| crystal | space group | method | result |
|---|---|---|---|
| NbRh₂Zn | No. 139 | r2SCAN | shear elastic modulus 83.5 GPa; Young modulus 223 GPa; Poisson ratio 0.34; mass per unit volume 10.4 g/cc; hydrostatic bulk modulus 226 GPa; universal anisotropic index 1.1 |
| FeF2·2H2O | C2/m | r2SCAN+U+rVV10 | E_above_hull 0.0 meV per atom; mass per unit volume 2.81 g/cc |
| Sc₂NiZn | No. 123 | r2SCAN | avg. Bader vol. (Sc) 11.5 Å³; avg. Bader vol. (Ni) 21.9 Å³; avg. Bader vol. (Zn) 23.0 Å³ |
| La3ScMg4 | P4/mmm | r2SCAN | avg. Bader vol. (La) 32.6 Å³; avg. Bader vol. (Sc) 20.5 Å³; avg. Bader vol. (Mg) 29.2 Å³ |
| Mg₆Ag₂Zn | No. 164 | r2SCAN | shortest Mg–Zn distance 2.73 Å; shortest Mg–Ag distance 2.81 Å |
| SrCm₂F₈ | No. 12 | r2SCAN shifted to the HSE06 gap | long-wavelength refractive index 1.59; ε∞ 2.51; refractive index at 589 nm 1.59; optical anisotropy Δn in the long-wavelength limit 0.028; birefringence Δn at 589 nm 0.029; V-number 94 |
| Ti₂Ni₂Ga | No. 136 | r2SCAN | titanium 3d density of states at the Fermi energy per eV per titanium atom 0.94; nickel 3d density of states at the Fermi energy per eV per nickel atom 0.34; gallium 4s density of states at the Fermi energy per eV per gallium atom 0.017; gallium 4p density of states at the Fermi energy per eV per gallium atom 0.32 |
| Ni₆PtCu₂ | No. 12 | r2SCAN | DOS(EF) (with SOC) 1.00 per eV per atom; SOC-corrected cohesive energy 4.48 eV/atom |
| CaSn2S3 | I4/mmm | r2SCAN | conduction-band effective mass parallel to the ab plane 0.16 m₀; electron effective mass along [001] 2.1 m₀ |
| Mg₆IrBi₂ | No. 71 | r2SCAN+rVV10 | average imaginary part of the interband relative permittivity (800–2500 nm) 17 |
| La₂TiPt₃Si₄ | No. 115 | r2SCAN | lanthanum 5d density of states at the Fermi energy per eV per lanthanum atom 0.39; lanthanum 4f density of states at the Fermi energy per eV per lanthanum atom 0.060; titanium 3d density of states at the Fermi energy per eV per titanium atom 1.03; platinum 5d density of states at the Fermi energy per eV per platinum atom 0.19; silicon 3p density of states at the Fermi energy per eV per silicon atom 0.22 |
| CsKPaBr₆ | No. 163 | r2SCAN+rVV10 | volume 43.3 A^3/atom |
| CaNiTi2O6 | C2/c | r2SCAN+U | elastic constant C46 -9.5 GPa |
| Hf2CSb | R-3m | r2SCAN | average imaginary part of the interband relative permittivity (800–2500 nm) 31 |
| Sr₂AgTcO₆ | No. 14 | r2SCAN | formation energy -2.03 eV/atom |
| K₄PbPu₃O₁₂ | No. 229 | r2SCAN | volume 16.0 A^3/atom |